Calculations on a shorted capacitor of polar (Pca21) Hf0.5Zr0.5O2 (001) between Mo(110) electrodes (8 cation planes thick, ordered alloy, bcc Mo strained to fit the film, abrupt single-domain model, polarization counted from cubic fluorite, with W in place of the metal of the electrode's first plane at its top interface, polarized away from the top interface) with LDA on r2SCAN+rVV10 geometries (remark: not checked against measurements) yield a top-interface electron Schottky barrier shift with respect to the unmodified interface of -0.05 eV.